Calculated properties

- BaS2 (space group Cmce, orthorhombic), temperature: 600, bands: hse06, doping: 21: Boltzmann transport at a constant relaxation time (r2SCAN's bands fitted to HSE06's, with spin-orbit coupling) Seebeck coefficient with 10²¹ electrons per cm³ at 600 K from the bands alone -215 μV/K, conductivity mass with 10²¹ electrons per cm³ at 600 K 1.09 mₑ, complexity factor with 10²¹ electrons per cm³ at 600 K 11.2, peak power factor with electrons at 600 K for 10 fs 119.0 μW/(cm K²), peak power factor with electrons at 600 K for 10 fs along the best axis 333.8 μW/(cm K²), ratio of the best axis's peak power factor with electrons at 600 K to the worst axis's at that doping 33.3
- Zn4P2Te (space group Fd-3m, cubic): HSE06 hybrid DFT calculated band gap 0.5 eV
- BiIrSe3 (space group Pnma): r2SCAN+rVV10 net moment 0.0 μB/atom
- SnAl4GeTe2 (space group I-42m, tetragonal): r2SCAN+rVV10 energy of formation -0.2 eV/atom
- Bi28Sn11Sr28K4 (space group P-4, tetragonal): HSE06 hybrid DFT calculated least direct gap 0.71 eV
- Pd4H3 (space group Cmmm, orthorhombic): r2SCAN meta-GGA calculated band gap 0.0 eV
- BeSiO3 (space group Cc, monoclinic): r2SCAN meta-GGA density 2.68 g/cm³, energy above competing phases 92 meV/atom, cohesive energy 6.32 eV/atom
- Ti2MoC2N (space group P63/mmc), spin-orbit: if heavy: r2SCAN meta-GGA logarithmic mean energy of the phonons that couple in r2SCAN, with any correction for spin-orbit coupling 33.0 meV, London penetration depth without defects in r2SCAN, with any correction for spin-orbit coupling 82 nm, coherence length without defects in r2SCAN, with any correction for spin-orbit coupling 10 nm, spread of the superconducting gap over the Fermi surface in r2SCAN, with any correction for spin-orbit coupling 43 %, product of λ and the phonons' mean square energy in r2SCAN, with any correction for spin-orbit coupling 1657 meV²
- Zr11VO24 (space group P1): r2SCAN+U shear modulus 87 GPa, Young's modulus 229 GPa
- NbHfBaKO6 (space group F-43m, cubic), temperature: 300: Boltzmann equation in r2SCAN mean lattice thermal conductivity in r2SCAN at 300 K 7.5 W/(m K), lattice thermal conductivity in its worst direction at 300 K by the Boltzmann equation in r2SCAN 7.50 W/(m K), ratio of the best direction's lattice thermal conductivity to the worst's at 300 K by the Boltzmann equation in r2SCAN 1.00, mean width of the phonons, as a share of their frequency, at 300 K by the Boltzmann equation in r2SCAN 1.80 %, share of the lattice thermal conductivity that is tunnelling between modes at 300 K by the Boltzmann equation in r2SCAN 6.00 %
- NbMg2O2F3 (space group P2/m, monoclinic), temperature: 300: r2SCAN meta-GGA lattice thermal conductivity along c at 300 K by the Boltzmann equation in r2SCAN 4.30 W/(m K)
- Mo3Zn2O8(10-10) surface (space group P63mc, hexagonal): r2SCAN+U surface energy 1.9 J/m2
- CaCs2H4(001) surface (space group I4/mmm, tetragonal): r2SCAN meta-GGA ionization energy 3.7 eV
- ScYSi2O4N2 (space group P-1, triclinic): r2SCAN meta-GGA energy of formation -2.8 eV/atom
- MgBe2Cl6 (space group Pbcn): HSE06 hybrid DFT calculated band gap 6.6 eV
- HfTa3C4 (space group Pm-3m): r2SCAN meta-GGA root-mean-square Fermi velocity 9.28 10⁵ m/s, plasma frequency along a 7.35 eV, plasma frequency along b 7.35 eV, plasma frequency along c 7.35 eV
- GeW2S6 (space group P-3m1, trigonal): r2SCAN+rVV10 shear modulus 37 GPa, Young's modulus 90 GPa
- Sc4AsS3 (space group I4/mmm, tetragonal): r2SCAN meta-GGA energy of formation -2.0 eV/atom
- PbCs2Si (space group I41cd, tetragonal): r2SCAN meta-GGA energy of formation -0.2 eV/atom
- Ca5B3O9F (space group Cm, monoclinic): GW (G0W0@r2SCAN) calculated band gap 7.3 eV
- ZnTa5Ge2 (space group I4/mcm, tetragonal): r2SCAN meta-GGA volume 17 Å³/atom
- In2Hg2Se5 (space group C2, monoclinic), bands: hse06, direction: fastest, kelvin: 300, field: 20, length: 50: ensemble Monte Carlo (on r2SCAN's valleys corrected by HSE06) mean velocity of electrons over their first 50 nm at 20 kV/cm 1.38 10⁷ cm/s, electron mobility along the field by Monte Carlo 1100 cm²/(V s)
- LaAlN2 (space group P212121): GGA-PBEsol bulk modulus 143 GPa
- AlGe2Si2As (space group Pmn21, orthorhombic): HSE06 hybrid DFT calculated least direct gap 1.28 eV